r²SCAN predicts that Ag₄RuO₅ (C2/c, monoclinic) has a density of 7.26 g cm⁻³, a formation energy ΔE_cp relative to the most competing phases of 7 meV/atom, an atomisation energy per atom of 3.67 eV/atom and a density of states at the Fermi level of 0.18 per eV per atom.
r²SCAN gives Mg₂Ta₈V₃Be₃₆C₃₀ (P4/mmm, tetragonal) a G of 208 GPa and an elastic modulus of 476 GPa.
HSE06 predicts that CaRhF₆ (R3̄, rhombohedral) has a formation enthalpy of -2.60 eV/atom.
r²SCAN gives Ta₄NiH₅ (F222, orthorhombic) a formation enthalpy of -0.15 eV/atom.
r2SCAN+U predicts that AgFe₅O₈ (P4₃32, cubic) has a magnetic moment per atom of 0.36 Bohr magnetons per atom.
r2SCAN+U+rVV10 gives RuV2O6 (P21/c) a maximum magnetic moment on an individual atom of 1.13 μB, a magnetic polarization J of 0.26 T and a lowest energy among non-FM spin configurations, referenced to FM of -27 meV per magnetic atom.
an optimally tuned hybrid gives CaF2 (Fddd) a calculated energy band gap of 11.06 eV. As measured, CaF2 (Fm-3m) has a band gap of 11.8 eV.
r²SCAN gives Tc₃Mn₄Os (Pm, monoclinic) a G of 65 GPa and an elastic modulus of 174 GPa.